{"formula": "Ca6ZrSe8", "sg": "Fm-3m", "xc": "PBEsol", "volume [Å³/atom]": 26.3}